Calculated properties

Formula, Space group, Functional, Theoretical band gap [eV]
Li4SiS4, No. 62, hybrid DFT (HSE06), 4.39